{"formula": "La2Si2O7", "sg": "C2/m", "xc": "HSE06", "calculated energy band gap [eV]": 6.3}
{"formula": "AlCa3O", "sg": "Pm-3m", "case": "-0.5% uniaxial strain along [110]", "xc": "HSE06", "minimum optical phonon frequency ω_min at the Γ point (imaginary modes negative) [cm-1]": 152.0}
{"formula": "Cs2TeCl4I2", "sg": "I4/mmm", "case": "at 4.5 GPa", "xc": "r2SCAN", "a-axis lattice constant [Å]": 7.550, "cell parameter along the c axis [Å]": 9.770, "density [g/cm^3]": 4.706, "average nearest-neighbor distance [Å]": 2.846}
{"formula": "In3B2AsSb4", "sg": "R3m", "xc": "PBEsol", "volume per atom [Å³ per atom]": 26}
{"formula": "CaMgZn2Al", "sg": "I-4m2", "xc": "HSE03", "calculated energy band gap [eV]": 0.0}
{"formula": "V3WS8", "sg": "P-6m2", "xc": "rVV10", "remark": "without LO-TO splitting", "highest optical phonon frequency at Γ [cm-1]": 410}
{"formula": "bcc V", "case": "started as R-3m", "expt.": "bulk modulus 161.9 GPa (bcc)", "xc": "r2SCAN", "bulk modulus [GPa]": 194}
{"formula": "Sr2GeO4", "sg": "I4/mmm", "case": "+2% biaxial strain in the (001) plane, other dimensions held", "xc": "HSE06", "calculated lowest direct band-gap energy E_dir [eV]": 4.685}
{"formula": "layered perovskite TiLaNaO4", "xc": "CAM-B3LYP", "calculated lowest direct band-gap energy E_dir [eV]": 7.180}
{"formula": "InPt2Sc", "sg": "P4/mmm", "xc": "HSE06", "heat of formation [eV per atom]": -1.1}
{"formula": "ZrS2", "sg": "Fd-3m", "xc": "PBEsol", "Poisson's ratio (Voigt–Reuss–Hill average)": 0.224, "polycrystalline longitudinal sound velocity [km s⁻¹]": 4.577, "vt (polycrystal) [km s⁻¹]": 2.730, "Debye temperature from elastic constants [K]": 317.6}
{"formula": "NbSi5Mo2Ru4", "sg": "I4/mmm", "xc": "PBEsol", "bulk modulus [GPa]": 259}
{"formula": "V2TaN3", "sg": "P4/mmm", "xc": "PBEsol", "density [g/cm^3]": 8.301, "average nearest-neighbor distance [Å]": 1.974, "a-axis lattice constant [Å]": 4.096, "cell parameter along the c axis [Å]": 3.873, "average V-site bond length (4 nearest neighbors) [Å]": 1.992}
{"formula": "Ba2CN2Br2", "sg": "C2/m", "case": "-1.5% biaxial strain in the (001) plane", "xc": "r2SCAN", "static dielectric constant ε0": 8}
{"formula": "Hf3MgP4", "sg": "Pm-3m", "xc": "WC", "DOS within ~0.2 eV of EF [states/eV per atom]": 0.274}
{"formula": "ZrSe5", "sg": "Cmcm", "case": "-2.4% uniaxial strain along [001], other dimensions held", "xc": "r2SCAN+D3(BJ)", "remark": "without LO-TO splitting", "highest optical phonon frequency at Γ [cm-1]": 309}
{"formula": "Cd2KBO3BrCl", "sg": "R3", "xc": "Hartree-Fock", "bulk modulus [GPa]": 24}
{"formula": "Na2GeN2", "sg": "I4/mmm", "xc": "PBEsol", "heat of formation [eV per atom]": 0.1}
{"formula": "KCsS", "sg": "R-3m", "xc": "PBEsol+D3(BJ)", "volume per atom [Å³ per atom]": 36}
{"formula": "Zn2Mg2Sr", "sg": "C2/m", "xc": "PBEsol", "bulk modulus [GPa]": 36}
{"formula": "AuRb5I4", "sg": "I4/mmm", "case": "+1.5% biaxial strain in the (001) plane, other dimensions held", "xc": "AM05", "strain-induced change in total energy [meV atom⁻¹]": 1.445, "mean biaxial stress (tension positive) [GPa]": 0.312}
{"formula": "MnCo5Sb", "sg": "P4/mmm", "xc": "WC", "remark": "doubtful: the cells may be in different spin or electronic states, so their differences needn't come from the stated change", "DOS within ~0.2 eV of EF [states/eV per atom]": 1.294, "highest spin moment of any atom [Bohr magnetons]": 0.000}
{"formula": "GaV4MgC2", "sg": "P-6m2", "xc": "r2SCAN", "DOS within ~0.2 eV of EF [states/eV per atom]": 0.544}
{"formula": "Ca3Ag2Ga", "sg": "P4/mmm", "xc": "LDA", "heat of formation [eV per atom]": -0.4}